Calculated properties

| Crystal | Symmetry | Case | Theory | Remark | Result |
|---|---|---|---|---|---|
| SnGeSSe3 | P3m1, #156 | - | r2SCAN+D3(BJ) | - | calculated energy separation between the highest filled and lowest empty states 0.199 eV; calculated largest spacing between adjacent energy levels near the Fermi level 0.201 eV |
| Li2BaGeO4 | I-42m | Ga substituting for Ge, 12.5% Ga | DFT (r2SCAN) | - | net magnetic moment of the simulation cell (spin only) 1 μ_B; largest atomic spin magnetic moment 0.166 μ_B |
| Pt3Te2 | R32 | (10-10) surface, 7.8 Å film | DFT (r2SCAN) | - | surface energy σ 0.67 J m-2 |
| Y4HfN5 (yttrium hafnium nitride) | I4/m, #87 | - | DFT (PBEsol) | without LO-TO splitting | highest phonon wavenumber at q = 0 (without LO–TO splitting) 505 cm^-1 |
| intermetallic Ca5Cu2In | Fmmm, #69 | Zn_In center, site fraction 1/4 | DFT (r2SCAN) | - | N(E) within ~0.4 eV of EF 0.625 states/eV per atom |
| orthorhombic YLaO3 | Pnma, #62 | - | HISS | - | calculated Eg (direct) 7.206 eV |
| Zr2MoGe2 | P4/mbm | (101) surface, 9.9 Å film | DFT (r2SCAN) | - | nearest-neighbor distance averaged over all atoms 2.612 Å; geometric slab thickness excluding atomic radii 9.309 Å; minimum interatomic distance 2.488 Å |
| intermetallic Sc5AuCu4 | P4/mmm, #123 | (110) face, film 9.2 angstroms in thickness | hybrid DFT (HSE06) | - | N(E) within ~0.2 eV of EF 0.676 states/eV per atom |
| Heusler GaFe2Ti | - | (110) face, film 6.1 angstroms in thickness | DFT (LDA) | - | magnetization M 0.38 Bohr magnetons per atom |
| intermetallic Ir2AuZn3 | P4/mmm, #123 | (110) face, film 6.5 angstroms in thickness | WC | - | calculated bandgap 0.00 eV |
| Zr8N2O | C2/m, #12 | - | hybrid DFT (HSE06) | - | N(E) within ~0.4 eV of EF 0.434 states/eV per atom |
| intermetallic ScPdAg | Cmcm, #63 | neutral v_Sc center, relative to the pure elements, supercell of 36 atoms | hybrid DFT (HSE06) | doubtful: it includes the strain energy of another functional's geometry | defect formation enthalpy ΔHf 2.67 eV |